DFT results

With hybrid DFT (HSE06), we obtain for CuGa₃As₂Te₂ [P4̄m2] a calculated band-gap energy of 0.93 eV.
Calculations on ZnSiTeO6 [P312] with DD-RSH-CAM with spin-orbit coupling yield a calculated band-gap energy of 6.19 eV.
With hybrid DFT (HSE06), we obtain for MgHgIn₄Se₈ [P4̄] a calculated band-gap energy of 1.81 eV.
With DFT (r2SCAN), we obtain for Fe4Pd7Ga [Pmmm] an E_f of -0.20 eV per atom.
With DFT (r2SCAN), we obtain for Nb2Ni3Pd3 [P21/m] an E_f of -0.30 eV per atom.
Calculations on ZnBeSe₂ [Pmn2₁] with HSEsol yield an E_f of -0.88 eV per atom.
Calculations on La₄Ga₂AsN₅ [C2/c] with r²SCAN+rVV10 yield an E_f of -1.21 eV per atom.
With DFT (r2SCAN), we obtain for Tl4Sr5O7 [P21/m] an average volume per atom of 20.0 A^3/atom.